Computed values

Si/Ti-terminated C54-TiSi2(131) with one Ti atom at 4.6 Å depth replaced by As, unit cell with a < b < c / BEEF-vdW on rescaled rev-vdW-DF2 geometries (remark: the same calculation in rev-vdW-DF2 missed its lab check on pure metals) / ΔE_sub (As from AsH3(g) − 3/2 H2(g), Ti to Ti(s)) 3.40 eV
N in place of one Si atom in the top plane of the Si/Ti-terminated TiSi(210) surface, axes b < c < a / rev-vdW-DF2 (remark: this method missed its lab check on pure metals) / ΔE_sub (N from NH3(g) − 3/2 H2(g), Si to Si(s)) 0.55 eV / segregation energy relative to the equivalent site 5.0 Å below the surface (negative if this site is favored) -0.65 eV
one oxygen atom incorporated on the aluminum sublattice of CoAl at 2.1 Å below the Al/Co-terminated (110) face, off-site relaxation of O / r²SCAN+rVV10 on rescaled rev-vdW-DF2 geometries (remark: the same calculation in rev-vdW-DF2 missed its lab check on pure metals; the slab may have a lower magnetic state) / E_f(O_Al) referenced to H2O(g) − H2(g) and solid Al 3.92 eV / segregation energy relative to the equivalent site 4.1 Å below the surface (negative if this site is favored) -0.82 eV
substitutional Ge at a site 3.7 Å below the Cu(110) surface / r²SCAN+rVV10 on rescaled rev-vdW-DF2 geometries (remark: the same calculation in rev-vdW-DF2 missed its lab check on pure metals) / Ge_Cu defect formation energy with chemical potentials from solid Ge and solid Cu 0.03 eV
Si in place of one Nb atom 4.1 Å below the Si-terminated NbSi2(10-12) surface / BEEF-vdW on rescaled rev-vdW-DF2 geometries (remark: the same calculation in rev-vdW-DF2 missed its lab check on pure metals) / Si_Nb defect formation energy with chemical potentials from solid Si and solid Nb 4.10 eV
chlorine replacing one silicon atom in the topmost atomic plane of the cobalt/silicon-terminated (110) surface of CoSi2, off-site relaxation of Cl / rev-vdW-DF2 (remark: this method missed its lab check on pure metals; metastable, as the impurity lies lower away from the site) / Cl_Si defect formation energy with chemical potentials fixed by gas-phase HCl minus ½ H2 for Cl and the elemental solid for Si 0.26 eV / segregation energy relative to the equivalent site 3.8 Å below the surface (negative if this site is favored) -2.76 eV
substitutional Si at a site 3.0 Å below the Ru(10-10) surface / r²SCAN+rVV10 on rescaled rev-vdW-DF2 geometries (remark: the same calculation in rev-vdW-DF2 missed its lab check on pure metals) / Si_Ru defect formation energy with chemical potentials from solid Si and solid Ru -0.28 eV / segregation energy relative to the equivalent site 4.6 Å below the surface (negative if this site is favored) 0.08 eV
Ge in place of one Al atom in the top plane of the Al-terminated Al3Ta(110) surface / rev-vdW-DF2 (remark: this method missed its lab check on pure metals) / Ge_Al defect formation energy with chemical potentials from solid Ge and solid Al -0.06 eV / segregation energy relative to the equivalent site 5.3 Å below the surface (negative if this site is favored) -0.58 eV
Co in place of one Ir atom in the top plane of the Ir(111) surface / rev-vdW-DF2 (remark: this method missed its lab check on pure metals) / substitution energy relative to bulk Ir and ferromagnetic bulk Co 0.19 eV / segregation energy relative to the equivalent site 4.4 Å below the surface (negative if this site is favored) 0.00 eV
Al_W in a-Ta40W35Si25, unweighted average over sites / RPBE on r²SCAN geometries (remark: not checked against measurements; a learned potential made the glass; only 2 sites gave a value) / substitutional formation energy referenced to bulk Al and bulk W -0.19 eV
Cl in place of one Si atom 0.6 Å below the Co/Si-terminated CoSi(100) surface, Cl relaxes off the site / r²SCAN+rVV10 on rescaled rev-vdW-DF2 geometries (remark: the same calculation in rev-vdW-DF2 missed its lab check on pure metals; the slab may have a lower magnetic state; the clean slab may be magnetic) / Cl_Si defect formation energy with chemical potentials fixed by gas-phase HCl minus ½ H2 for Cl and the elemental solid for Si 1.31 eV
substitutional Ru at a site 3.1 Å below the W(100) surface / BEEF-vdW on rescaled rev-vdW-DF2 geometries (remark: the same calculation in rev-vdW-DF2 missed its lab check on pure metals) / Ru_W defect formation energy with chemical potentials from solid Ru and solid W 0.76 eV / segregation energy relative to the equivalent site 4.6 Å below the surface (negative if this site is favored) 0.19 eV
substitutional Ga at the Cu site 3.5 Å below the Al-terminated θ-CuAl2(001) surface / BEEF-vdW on rescaled rev-vdW-DF2 geometries (remark: the same calculation in rev-vdW-DF2 missed its lab check on pure metals) / ΔE_sub (Ga from GaH3(g) − 3/2 H2(g), Cu to Cu(s)) -0.52 eV
ferromagnetic Ni(100) with one Ni atom at a depth of 3.4 Å replaced by Al / BEEF-vdW on rescaled rev-vdW-DF2 geometries (remark: the same calculation in rev-vdW-DF2 missed its lab check on pure metals) / formation energy of substitutional Al on the Ni site, referenced to solid Al and ferromagnetic solid Ni -1.53 eV / segregation energy relative to the equivalent site 5.2 Å below the surface (negative if this site is favored) 0.04 eV
substitutional Ti on one Si site 0.5 Å below the Si-terminated (112) surface of tetragonal WSi2, off-site relaxation of Ti / rev-vdW-DF2 (remark: this method missed its lab check on pure metals) / Ti_Si defect formation energy with chemical potentials from solid Ti and solid Si 0.06 eV / segregation energy relative to the equivalent site 4.4 Å below the surface (negative if this site is favored) -0.49 eV
substitutional Ir at a site 2.1 Å below the Mo(110) surface / BEEF-vdW on rescaled rev-vdW-DF2 geometries (remark: the same calculation in rev-vdW-DF2 missed its lab check on pure metals) / Ir_Mo defect formation energy with chemical potentials from solid Ir and solid Mo 0.38 eV / segregation energy relative to the equivalent site 4.4 Å below the surface (negative if this site is favored) 0.05 eV